DFT results

DFT-r2SCAN predicts that Pd2Te3Se [No. 164] has a V/N of 23.8 Å³ per atom. DFT-r2SCAN gives BaAcSiO3N [No. 14] a V/N of 15.6 Å³ per atom. r2SCAN+rVV10 predicts that Tl2CdTiTe4 [No. 121] has a V/N of 32.1 Å³ per atom. DFT-r2SCAN gives CaYZrSb3 [Imm2] a V/N of 28.7 Å³ per atom.